Simulation summary

Within MACE-MPA-0 (machine-learned potential), YSc3In2P3N3 in C2/m is found to have a ΔEf of -0.82 eV/atom.
tetragonal HfZrSiGeO8 in I-4m2 was studied in GGA-PBEsol, where its ΔEf equals -2.96 eV/atom.
paraguanajuatite (dibismuth triselenide) was studied in r²SCAN+D3(BJ), where its ΔEf equals -0.44 eV/atom. Measurements on Bi2Se3 (R-3m) find a formation enthalpy of -145.5 kJ/mol, or -0.3016 eV/atom (298.15 K, selected average of experimental determinations).
monoclinic TiGeN2O in Cc was studied in GGA-PBEsol, where its ΔEf equals -1.25 eV/atom.